Ti2GaSb3 (P-4m2, tetragonal) was studied in PET-OMAD-S (machine-learned potential) (remark: without LO-TO splitting), where its maximum zone-center phonon frequency (no LO-TO splitting) equals 258 cm^-1.
SrGaAlTeSe3 (Aem2, orthorhombic) was studied in r²SCAN (remark: without LO-TO splitting), where its maximum zone-center phonon frequency (no LO-TO splitting) equals 389 cm^-1.
Within PET-MAD-S 1.6+D3(BJ) (machine-learned potential), NOCl (P2_1/c, monoclinic) (under 6 GPa) (remark: without LO-TO splitting) is found to have a maximum zone-center phonon frequency (no LO-TO splitting) of 2041 cm^-1.
Cd3ZnSeTe3 (R3m, rhombohedral) (biaxially strained by -2.25% in the (10-10) plane) was studied in HSE06 (remark: without LO-TO splitting), where its maximum zone-center phonon frequency (no LO-TO splitting) equals 220 cm^-1.